Simulation summary

We ran MGGAC on AlAsGa₂Se₃(010) surface (Cm, #8) (7.7 Å film) (remark: doubtful: the cells may differ in a second way, such as a distortion that only some of them made, so their differences needn't come from the stated change) and found that its valence band maximum below the vacuum level is 6.6 eV. We ran TASK on the (0001) surface plane of beryllium oxide (BeO) (P6₃/m, #176) (5.5 Å film) and found that its valence band maximum below the vacuum level is 7.7 eV.